Simulation summary

| Compound | Case | Theory | Remark | Result |
|---|---|---|---|---|
| amorphous InZnO_x (In/Zn = 1/5) | Zn atom (bonded to 4 O at 1.88 to 2.08 Å), melt-quench model no. 3, without defects | HSE06 on r2SCAN geometries | such values missed their lab check; a learned potential made the glass | ⁶⁷Zn quadrupole coupling constant (C_Q) 48.8 MHz |
| amorphous Ga-Zn oxide (Ga:Zn = 1:5) | Zn atom (with a share of the trapped electrons; neighbours O at 1.96, 2.05 and 2.19 Å; nearest metal Zn at 2.64 Å; 1.65 Å from the defect) at an O vacancy (charge 0; the missing O was bonded to 4 Zn; nearest metals Zn at 1.6 Å, Zn at 1.7 Å, Zn at 1.7 Å, Zn at 2.0 Å and Zn at 3.1 Å) | LAK on r2SCAN geometries | such values missed their lab check; a learned potential made the glass | ⁶⁷Zn quadrupole coupling constant (C_Q) 19.7 MHz; electric field gradient asymmetry parameter 0.70 |
| amorphous GaZnO_x (Ga/Zn = 1/2) | Zn atom (bonded to 4 O; 3.76 Å from the defect) at an O vacancy (charge 0; the missing O was bonded to 1 Ga and 3 Zn; nearest metals Zn at 1.4 Å, Ga at 1.7 Å, Zn at 2.5 Å, Zn at 2.7 Å and Zn at 2.8 Å) | r2SCAN | such values missed their lab check; a learned potential made the glass | ⁶⁷Zn quadrupole coupling constant (C_Q) 17.6 MHz; electric field gradient asymmetry parameter 0.68 |
| amorphous mixed oxide of indium, gallium and zinc in the atomic proportions 1:3:6 | Zn atom (bonded to 4 O at 1.87 to 1.99 Å), melt-quench model no. 8, without defects | r2SCAN | such values missed their lab check; a learned potential made the glass; the sign means little, as η is near 1 | ⁶⁷Zn quadrupole coupling constant (C_Q) 20.7 MHz; electric field gradient asymmetry parameter 0.94 |
| amorphous In-Ga-Zn oxide (In:Ga:Zn = 3:2:1) | Zn atom (bonded to 4 O; 3.56 Å from the defect) at an O vacancy holding one H (charge -1; as H on metal; the missing O was bonded to 2 In and 1 Ga; nearest metals Ga at 1.7 Å, In at 1.8 Å, In at 2.2 Å, Ga at 3.1 Å and Ga at 3.4 Å) | r2SCAN | such values missed their lab check; a learned potential made the glass; it may ionize in a larger cell; metals trap two of the electrons, and in HSE06 such forms are almost never as stable as charge +1 | ⁶⁷Zn quadrupole coupling constant (C_Q) 24.6 MHz; electric field gradient asymmetry parameter 0.02 |
| amorphous mixed oxide of indium, gallium and zinc in the atomic proportions 5:1:6 | Zn atom (bonded to 4 O; 3.21 Å from the defect) at interstitial H (charge -1; as a hydroxyl; nearest metals Zn at 2.6 Å, In at 2.7 Å, Ga at 2.8 Å, Zn at 2.8 Å and In at 2.8 Å) | r2SCAN | such values missed their lab check; a learned potential made the glass; it may ionize in a larger cell; metals trap two of the electrons, and in HSE06 such forms are almost never as stable as charge +1 | ⁶⁷Zn quadrupole coupling constant (C_Q) 24.5 MHz; electric field gradient asymmetry parameter 0.67 |
| amorphous InZnO_x (In/Zn = 2/1) | Zn atom (bonded to 4 O; 3.80 Å from the defect) at interstitial H (charge -1; as H on metal; nearest metals Zn at 1.6 Å, Zn at 1.7 Å, In at 2.9 Å, In at 3.3 Å and Zn at 3.6 Å) | r2SCAN | such values missed their lab check; a learned potential made the glass; usually not the lowest form at this charge; includes a lasting rearrangement of the glass | ⁶⁷Zn quadrupole coupling constant (C_Q) 33.4 MHz; electric field gradient asymmetry parameter 0.34 |
| amorphous mixed oxide of indium, gallium and zinc in the atomic proportions 2:1:3 | Zn atom (bonded to 4 O; 2.55 Å from the defect) at interstitial H (charge +1; as a hydroxyl; nearest metals Zn at 2.4 Å, Zn at 2.5 Å, Zn at 2.6 Å, Ga at 2.9 Å and Zn at 3.2 Å) | HSE06 on r2SCAN geometries | such values missed their lab check; a learned potential made the glass; includes a lasting rearrangement of the glass | ⁶⁷Zn quadrupole coupling constant (C_Q) 11.6 MHz |
| amorphous GaZnO_x (Ga/Zn = 1/1) | Zn atom (bonded to 4 O at 1.95 to 2.10 Å), melt-quench model no. 7, without defects | r2SCAN | such values missed their lab check; a learned potential made the glass | ⁶⁷Zn quadrupole coupling constant (C_Q) -22.1 MHz; electric field gradient asymmetry parameter 0.62 |
| amorphous GaZnO_x (Ga/Zn = 2/1) | Zn atom (bonded to 5 O at 1.97 to 2.13 Å), melt-quench model no. 7, without defects | r2SCAN | such values missed their lab check; a learned potential made the glass | ⁶⁷Zn quadrupole coupling constant (C_Q) 17.0 MHz; electric field gradient asymmetry parameter 0.38 |
| amorphous mixed oxide of indium, gallium and zinc in the atomic proportions 2:1:2 | Zn atom (bonded to 3 O and 1 H; to 4 O without the defect; 1.67 Å from the defect) at an O vacancy holding one H (charge +1; as H on metal; the missing O was bonded to 1 Ga and 3 Zn; nearest metals Zn at 2.0 Å, Zn at 2.2 Å, Ga at 2.3 Å, Zn at 2.7 Å and Zn at 3.3 Å) | HSE06 on r2SCAN geometries | such values missed their lab check; a learned potential made the glass | ⁶⁷Zn quadrupole coupling constant (C_Q) -16.6 MHz |
| amorphous mixed oxide of indium, gallium and zinc in the atomic proportions 1:4:1 | Zn atom (bonded to 4 O; 3.65 Å from the defect) at an O vacancy holding one H (charge +1; as H on metal; the missing O was bonded to 2 Ga and 1 Zn; nearest metals Ga at 1.9 Å, Ga at 1.9 Å, Zn at 2.3 Å, Zn at 3.6 Å and Zn at 3.7 Å) | HSE06 on r2SCAN geometries | such values missed their lab check; a learned potential made the glass | ⁶⁷Zn quadrupole coupling constant (C_Q) 41.4 MHz |